{"compound": "(1 0 0) tetragonal lanthanum ruthenium cobalt boride LaRuCoB₂ surface", "space_group": "I4̄m2", "system": "5.6-Å-thick slab", "method": "PBEsol", "surface energy [J/m²]": 2.4}
{"compound": "tetragonal strontium niobium oxide Sr₂NbO₄", "space_group": "I4/mmm", "system": "neutral Ar interstitial (Arᵢ), 35-atom simulation cell, with respect to the elemental phases", "method": "MACE-MPA-0 (machine-learned potential)", "defect formation energy [eV]": 1.8}